Computed values

We ran r2SCAN + T-matrix and Boltzmann transport on B on Zn's site in ZnTe (space group F-43m) (charge +1, no free-carrier scattering, 1e20 defects/cm³) (remark: this method missed its lab check on dopants that give free carriers; the defect's scattering is probably a little low) and found that its relative decrease in lattice thermal conductivity κL at 300 K is 22 % and its excess thermal resistivity at 300 K is 15 m K/kW.
When a Zn atom (bonded to 3 O; to 4 O without the defect; 1.78 Å from the defect) at an O vacancy (charge 0; the missing O was bonded to 1 Ga and 3 Zn; nearest metals Ga at 1.6 Å, Zn at 1.7 Å, Zn at 1.8 Å, Zn at 2.7 Å and Zn at 3.0 Å) in a-InGaZnO (In:Ga:Zn = 1:3:6) is calculated with r2SCAN meta-GGA (remark: such values missed their lab check; a learned potential made the glass), the ⁶⁷Zn NQCC (C_Q) is -20.4 MHz and the electric field gradient asymmetry parameter is 0.52.
When an O atom (bonded to 1 Ga and 3 Zn; 3.99 Å from the defect) at interstitial H (charge +1; as a hydroxyl; nearest metals Zn at 2.4 Å, Ga at 2.4 Å, Zn at 2.4 Å, Ga at 2.6 Å and Zn at 3.0 Å) in Ga-Zn-O in the amorphous phase (Ga:Zn at. ratio 1:1) is calculated with LAK on r2SCAN geometries (remark: such values missed their lab check; a learned potential made the glass), the C_Q(¹⁷O) is 3.66 MHz.
When Si2H6 adsorbate on Si(111) with a complete Si–Cl termination layer (coverage 0.87 per nm², reacted: split into SiH3 (on Si) and SiH3Cl (with Cl from the surface, unbound), 1 Si-Si bond opened) is calculated with HSE06-D3//r2SCAN+rVV10 (remark: not checked against measurements; other products may be lower), the reactive adsorption energy from the gas (negative if exothermic) is -0.62 eV.
We ran r2SCAN meta-GGA on molybdenum substituted for aluminum at the (112)[1-10] symmetrical tilt grain boundary in theta-CuAl2 (replacing the least crowded aluminum atom, one solute atom for every 0.83 nm²) (remark: not checked against measurements) and found that its impurity segregation energy with respect to a substitutional lattice site in bulk CuAl2 (negative if bound) is -0.16 eV.
When an In atom (bonded to 5 O; to 6 O without the defect; 2.77 Å from the defect) at interstitial H (charge -1; as a hydroxyl; nearest metals In at 2.6 Å, In at 2.7 Å, In at 2.7 Å, In at 2.8 Å and In at 2.9 Å) in amorphous In2O3 is calculated with LAK on r2SCAN geometries (remark: such values missed their lab check, which had only other elements; a learned potential made the glass; it may ionize in a larger cell; metals trap two of the electrons, and in HSE06 such forms are almost never as stable as charge +1; includes a lasting rearrangement of the glass), the ¹¹⁵In C_Q is -157 MHz.
We ran LAK on r2SCAN geometries on an O atom (bonded to 1 In and 2 Ga at 1.84 to 2.08 Å) in a-InGaZnO (In:Ga:Zn = 2:3:1) (defect-free quenched configuration #7) (remark: such values missed their lab check; a learned potential made the glass) and found that its C_Q(¹⁷O) is 4.87 MHz.
When Nb diffusion in Rh (bulk) is calculated with RPBE (remark: the same calculation in r2SCAN missed its lab check), the relative energy of substitutional Nb, referenced to the most stable Nb state there is 0.00 eV and the excess energy of the Nb_Rh–V_Rh defect complex over the most favorable Nb state there is 1.60 eV.